ThCaBr$_{6}$ (C2/m) was studied in r2SCAN+rVV10, where its b-axis electron effective mass equals 16 m0, its electron effective mass along a direction 10° from [101] equals 21 m0 and its electron effective mass along a direction 10° from [10$\bar{1}$] equals 48 m0.
InIBr$_{2}$ (C2/m) was studied in r2SCAN+rVV10, where its electron effective mass along a direction 15° from [101] equals 0.73 m0, its electron effective mass along a direction 15° from [10$\bar{1}$] equals 0.85 m0 and its b-axis electron effective mass equals 3.7 m0.